| formula | system | theory | result |
|---|---|---|---|
| first transition state in the aqueous cleavage of the Si-H bond of Si(SiH3)3-H (a cluster model of silicon) by F⁻ | 4 further explicit waters, etchant at 1 mol/L, associative path; at this point: Si-F forms | ωB97M-V/SMD//B3LYP-D4 | Si-H WBO (bond to leaving group) 0.92; central Si atomic charge (IAO) 0.24 e; intrinsic atomic orbital (IAO) charge of the departing hydrogen -0.13 e; Wiberg bond index (WBI) for the incipient Si–F bond 0.18 |
| first intermediate in the aqueous cleavage of the Si-H bond of Si(SiH3)F2-H (a cluster model of silicon) by NH2O⁻ | 3 further explicit waters, etchant at 1 mol/L, associative path; at this point: adduct | ωB97M-V/SMD//B3LYP-D4 | Si-H WBO (bond to leaving group) 0.84; central Si atomic charge (IAO) 1.31 e; intrinsic atomic orbital (IAO) charge of the departing hydrogen -0.23 e; Si-O WBO (newly formed bond) 0.51 |
| second transition state in the aqueous oxidation of the Si-H bond of Si-H at a corner of a ten-atom cage cut from silicon and capped with H, as on a (111) face (a cluster model of silicon) by H2O2 with F⁻ | 3 further explicit waters, etchant at 1 mol/L, its parts already together, multistep oxidation; at this point: H-O forms, Si-H breaks, O-O breaks and H transfer | ωB97M-V/SMD//B3LYP-D4 | Si-H WBO (bond to leaving group) 0.65; central Si atomic charge (IAO) 0.40 e; intrinsic atomic orbital (IAO) charge of the departing hydrogen -0.10 e |
| second transition state in the aqueous cleavage of the Si-H bond of Si-H on the dimer of a nine-atom cage cut from Si(100) and capped with H (a cluster model of silicon) by F⁻ | 3 further explicit waters, etchant at 1 mol/L, associative path; at this point: Si-H breaks and H transfer | ωB97M-V/SMD//B3LYP-D4 | Si-H WBO (bond to leaving group) 0.17; central Si atomic charge (IAO) 0.58 e; intrinsic atomic orbital (IAO) charge of the departing hydrogen -0.31 e |
| third transition state in the aqueous cleavage of the Si-H bond of Si(SiH3)2F-H (a cluster model of silicon) by water (helped by H3PO4) | 3 further explicit waters, etchant at 1 mol/L, associative path; at this point: Si-H breaks and H transfer | ωB97M-V/SMD//B3LYP-D4 | Si-H WBO (bond to leaving group) 0.40; central Si atomic charge (IAO) 0.98 e; intrinsic atomic orbital (IAO) charge of the departing hydrogen -0.30 e |
| intermediate in the aqueous oxidation of the Si-H bond of Si(SiH3)2(OH)-H (a cluster model of silicon) by H2O2 with HF | 3 further explicit waters, etchant at 1 mol/L, its parts already together, multistep oxidation; at this point: adduct | ωB97M-V/SMD//B3LYP-D4 | Si-H WBO (bond to leaving group) 0.89; central Si atomic charge (IAO) 0.69 e; intrinsic atomic orbital (IAO) charge of the departing hydrogen -0.16 e |
| third transition state in the aqueous cleavage of the Si-H bond of Si(OSiH3)(SiH3)2-H (a cluster model of silicon's native oxide) by HF with H3O⁺ | 3 further explicit waters, etchant at 1 mol/L, its parts already together, associative path; at this point: Si-H breaks and H transfer | ωB97M-V/SMD//B3LYP-D4 | Si-H WBO (bond to leaving group) 0.39; central Si atomic charge (IAO) 0.95 e; intrinsic atomic orbital (IAO) charge of the departing hydrogen -0.29 e |
| first transition state in the aqueous cleavage of the Si-H bond of Si(SiH3)(OH)2-H (a cluster model of silicon) by HF2⁻ with NH4⁺ | 3 further explicit waters, etchant at 1 mol/L, its parts already together, associative path; at this point: Si-F forms | ωB97M-V/SMD//B3LYP-D4 | Si-H WBO (bond to leaving group) 0.87; central Si atomic charge (IAO) 1.23 e; intrinsic atomic orbital (IAO) charge of the departing hydrogen -0.20 e; Wiberg bond index (WBI) for the incipient Si–F bond 0.12 |
| second intermediate in the aqueous oxidation of the Si-H bond of Si(SiH3)(CH3)(OH)-H (a cluster model of silicon with carbon) by peracetic acid | 3 further explicit waters, etchant at 1 mol/L, multistep oxidation; at this point: adduct | ωB97M-V/SMD//B3LYP-D4 | Si-H WBO (bond to leaving group) 0.90; central Si atomic charge (IAO) 0.99 e; intrinsic atomic orbital (IAO) charge of the departing hydrogen -0.15 e |